We ran r2SCAN meta-GGA on VNb$_{2}$In$_{4}$PO$_{16}$ [Imm2] and found that its E$_{f}$ is -2.33 eV/atom.
When a neutral Cu monovacancy (V$_{\mathrm{Cu}}$) in AlCuAu [Ama2] (36-atom cell) is calculated with HSE06 hybrid DFT, the electronic DOS in a window of about ±0.4 eV centered on the Fermi energy is 0.221 states/eV per atom.
When AuRbTe [P6$_{3}$/mmc] is calculated with GGA-PBEsol, the E$_{f}$ is -0.63 eV/atom.
We ran GGA-PBEsol on a substitutional Ge impurity at the Ga site (Ge$_{\mathrm{Ga}}$) in GaCu$_{2}$La$_{2}$ [P4/mbm] (1 in 6) and found that its electronic DOS in a window of about ±0.4 eV centered on the Fermi energy is 0.723 states/eV per atom.